First-principles data

* Cd1 Mg3 Se4 (P$\bar{4}$3m): r²SCAN+D3(BJ)-ATM hole mass (harmonic mean over directions) 0.493 m_e, energy of mixing from CdSe and MgSe in the F-43m structure 0.963 meV/atom
* Ca4MoW2SeO16 (P2): HLE17 hole mass (harmonic mean over directions) 3.051 m_e
* As1 In1 S3 (Immm): LDA hole mass (harmonic mean over directions) 0.957 m_e
* Ca2 Cl2 Te1 (P$\bar{3}$m1): LDA hole mass (harmonic mean over directions) 0.562 m_e, shear modulus (Hill average) 20.62 GPa, Young's modulus (Hill average) 53.92 GPa, elastic constant C11 69.56 GPa, elastic constant C12 34.19 GPa